Calculated properties

- cubic perovskite strontium stannate: DFT (PBEsol) electron band mass 0.20 m_e
- Ag$_{3}$CuS$_{2}$ [Ibam]: DFT (LDA) electron band mass 0.23 m_e
- LiAgH$_{2}$O$_{2}$ [Pma2], at 6 GPa: DFT (LDA) electron band mass 0.61 m_e
- Cs$_{2}$MnS$_{2}$ [Ibam]: DFT (r2SCAN) electron band mass 0.75 m_e
- PbMgFeH$_{6}$ [F$\bar{4}$3m], at 8 GPa: revPBE electron band mass 0.81 m_e
- GaAl$_{3}$O$_{6}$ [R3], -0.75% biaxial strain in the (11-20) plane: DFT (PBEsol) electron band mass 0.38 m_e
- MnSbS3 [R-3], -2.4% biaxial strain in the (0001) plane: r2SCAN+rVV10 electron band mass 0.98 m_e
- pseudobrookite magnesium dititanate, -1% biaxial strain in the (100) plane: optB88-vdW (remark: doubtful) electron band mass 1.74 m_e
- SnSiC2 [P-6m2]: rSCAN electron band mass 0.33 m_e
- Cs$_{2}$HgS$_{2}$ [Pbam]: DFT (PBEsol) electron band mass 0.54 m_e
- ScAlN$_{2}$ [R$\bar{3}$m]: revPBE electron band mass 0.38 m_e
- Bi$_{2}$Te$_{3}$ (bismuth(III) telluride) [R$\bar{3}$m], -0.75% biaxial strain in the (0001) plane: DFT (PBEsol) (remark: doubtful: the gap is so narrow that the bands may be inverted) electron band mass 0.08 m_e [expt.: unstrained Bi2Te3 (tetradymite, R-3m): electron mass 0.58 m_e (density-of-states)]
- PbY$_{2}$ZrO$_{6}$ [I$\bar{4}$2m]: DFT (PBEsol) (remark: doubtful) electron band mass 1.62 m_e
- HfGeSi$_{2}$O$_{8}$ [I$\bar{4}$m2]: DFT (PBE) electron band mass 0.38 m_e
- Sn3S4Se2, sheet, +1% biaxial strain in its plane: DFT (PBE) (remark: doubtful) electron band mass 0.36 m_e
- cubic BaTiO3 [Pm-3m], -4.5% biaxial strain in the (001) plane, other dimensions held: DFT (PBEsol) electron band mass 0.53 m_e [expt.: unstrained BaTiO3 (phase not stated): electron mass 10 m_e (smallest effective mass, slightly oxygen-deficient)]